Calculations on Bi<sub>17</sub>W<sub>3</sub>O<sub>33</sub> (P1) with r²SCAN+U yield an electrons per atom (filled shells, Bi 6s) of 1.7, a band centre from the valence band top (filled shells, Bi 6s) of -9.75 eV, an electrons per atom (filled shells, Bi 6p) of 1.4, a band centre from the valence band top (filled shells, Bi 6p) of -4.83 eV, an electrons per atom (filled shells, W 5d) of 3.1 and a band centre from the valence band top (filled shells, W 5d) of -5.59 eV.
With DFT-r2SCAN, we obtain for BaAgF4 (I4/mcm) a distance to the next valence band of its spin of 0.00 eV.